Calculated properties

[DFT-r2SCAN] Ta4Nb5Ru [P4/mmm, no. 123]: mean Bader atomic volume of tantalum = 18.4 Å³, mean Bader atomic volume of niobium = 16.4 Å³, mean Bader atomic volume of ruthenium = 19.7 Å³
[DFT-r2SCAN] Sc3Cu4Si2 [P-62m]: mean Bader atomic volume of scandium = 10.9 Å³, mean Bader atomic volume of copper = 15.7 Å³, mean Bader atomic volume of silicon = 21.5 Å³
[DFT-r2SCAN] RhPdPt6 [P4/mmm, no. 123]: mean Bader atomic volume of rhodium = 13.3 Å³, mean Bader atomic volume of palladium = 13.6 Å³, mean Bader atomic volume of platinum = 15.7 Å³
[r2SCAN+rVV10] C22H16Cl2N6O4 [P-1]: mean Bader atomic volume of carbon = 9.4 Å³, mean Bader atomic volume of hydrogen = 5.2 Å³, mean Bader atomic volume of oxygen = 16.6 Å³, mean Bader atomic volume of nitrogen = 18.5 Å³, mean Bader atomic volume of chlorine = 27.3 Å³
[DFT-r2SCAN] Zn2Al2Sn [I4/mmm, no. 139]: mean Bader atomic volume of zinc = 19.9 Å³, mean Bader atomic volume of aluminum = 13.8 Å³, mean Bader atomic volume of tin = 25.1 Å³
[r2SCAN+U] Rb2NpF7 [C2/c, no. 15]: mean Bader atomic volume of rubidium = 25.1 Å³, mean Bader atomic volume of neptunium = 13.3 Å³, mean Bader atomic volume of fluorine = 14.1 Å³
[DFT-r2SCAN] LaFe10Si2 [Immm, no. 71]: mean Bader atomic volume of lanthanum = 19.1 Å³, mean Bader atomic volume of iron = 12.4 Å³, mean Bader atomic volume of silicon = 15.8 Å³
[DFT-r2SCAN] Mg3Ga8 [C2/m, no. 12]: mean Bader atomic volume of magnesium = 6.9 Å³, mean Bader atomic volume of gallium = 22.6 Å³
[r2SCAN+rVV10] Na2Y3AgSe6 [C2/m]: mean Bader atomic volume of sodium = 9.2 Å³, mean Bader atomic volume of silver = 20.8 Å³, mean Bader atomic volume of yttrium = 15.0 Å³, mean Bader atomic volume of selenium = 35.2 Å³
[DFT-r2SCAN] CaIn [Cmmm, no. 65]: mean Bader atomic volume of calcium = 15.8 Å³, mean Bader atomic volume of indium = 40.7 Å³
[r2SCAN+U] Na2CeYF8 [I-4m2, no. 119]: mean Bader atomic volume of sodium = 8.2 Å³, mean Bader atomic volume of cerium = 17.0 Å³, mean Bader atomic volume of yttrium = 12.0 Å³, mean Bader atomic volume of fluorine = 15.1 Å³
[DFT-r2SCAN] Ca3C3Se [P1, no. 1]: mean Bader atomic volume of calcium = 13.8 Å³, mean Bader atomic volume of carbon = 16.8 Å³, mean Bader atomic volume of selenium = 35.4 Å³
[DFT-r2SCAN] TlAgBe2Cl6 [C2/c, no. 15]: mean Bader atomic volume of thallium = 30.5 Å³, mean Bader atomic volume of silver = 20.1 Å³, mean Bader atomic volume of beryllium = 1.9 Å³, mean Bader atomic volume of chlorine = 29.6 Å³
[DFT-r2SCAN] Ba2RhO3F [P4/nmm]: mean Bader atomic volume of barium = 23.3 Å³, mean Bader atomic volume of rhodium = 12.2 Å³, mean Bader atomic volume of oxygen = 12.6 Å³, mean Bader atomic volume of fluorine = 15.8 Å³
[r2SCAN+rVV10] RaCuS3 [P21, no. 4]: mean Bader atomic volume of radium = 30.3 Å³, mean Bader atomic volume of copper = 13.9 Å³, mean Bader atomic volume of sulfur = 27.5 Å³
[r2SCAN+U+rVV10] RbCu2HfCl8 [P-1, no. 2]: mean Bader atomic volume of rubidium = 28.3 Å³, mean Bader atomic volume of copper = 13.5 Å³, mean Bader atomic volume of hafnium = 11.4 Å³, mean Bader atomic volume of chlorine = 29.8 Å³